DFT results

Formula, Symmetry, Case, Functional, Remark, WF [eV]
AlCo2Ru, "Fm-3m, no. 225", "(110) surface, 4.1 Å thick layer", DFT (PBEsol), -, 4.88
AuHf4S8, "F-43m, no. 216", "(001) surface, 5.2 Å thick layer", MS-PBEl, -, 3.79
GaFe2Ti3, "P4/mmm, no. 123", "(101) surface, 8.3 Å thick layer", r2SCAN meta-GGA, -, 3.76
Mn2HfP2, -, "film, in (100) orientation,, approximately 8 Å thick, indexed in the unit cell of the ordered structure", r2SCAN meta-GGA, doubtful, 4.27
MoTaN, "P4/nmm, no. 129", "(101) surface, 5.7 Å thick layer", r2SCAN meta-GGA, -, 4.55
AuPd2Y2, "P4/mbm, no. 127", "(100) surface, 3.7 Å thick layer", HSE06 hybrid DFT, doubtful, 3.71
TaNi2P2, -, "(11-20) film, about 15 Å thick (on the ordered crystal's own axes)", HSE06 hybrid DFT, -, 4.83
Sc3PTe, "P21/m, no. 11", "(010) surface, 5.8 Å thick layer", DFT-LDA, -, 3.56
Au4Y2Mg3, "P-3m1, no. 164", "(10-10) surface, 8.2 Å thick layer", optB88-vdW, -, 3.08
MgRuNiAl, F-43m, "(110) surface, 12.6 Å film", HSE06 hybrid DFT, -, 4.38
Y4SiAs2Se, "I-4m2, no. 119", "(100) surface, 5.7 Å thick layer", SOGGA, -, 3.74
Ti6PtGe2, P-62m, "(10-10) surface, 12.4 Å film", r2SCAN+SOC, -, 4.08
CuNiRu2, "P4/mmm, no. 123", "(110) surface, 3.6 Å thick layer", r2SCAN+rVV10, -, 4.84
Zr3In, -, "(0001) film, about 10 Å thick, with Al for the outermost In", DFT-LDA, -, 4.22
Zn2Ag2MgSr, "P-3m1, no. 164", "(11-20) surface, 9.0 Å thick layer", DFT (PBEsol), -, 3.70
Zn6Ag3Au2, "C2/m, no. 12", "(100) surface, 6.2 Å thick layer", HSE06 hybrid DFT, -, 4.25
Sc2NS, "P63/mmc, no. 194", "(11-20) surface, 6.6 Å thick layer", r2SCAN meta-GGA, -, 2.84
Rh2Mo, "Pnma, no. 62", "(100) surface, 4.7 Å thick layer", DFT (PBEsol), -, 4.86
GaAgSc2, "P4/mmm, no. 123", "(110) surface, 7.0 Å thick layer", DFT (PBEsol), -, 3.71
TiWSi4, C2/m, "(001) surface, 14.1 Å film", r2SCAN meta-GGA, -, 4.67
Y8Al, I4/mmm, "(101) surface, 8.7 Å film", SCAN+rVV10, -, 3.10
Pt2Te, P63/mmc, "(0001) surface, 4.3 Å film", r2SCAN+SOC, -, 4.92
LaPb, I41/amd, "(001) surface, 16.6 Å film", r2SCAN meta-GGA, -, 2.90
CuPtLa2Mg4, "Amm2, no. 38", "(010) surface, 8.7 Å thick layer", r2SCAN meta-GGA, -, 3.22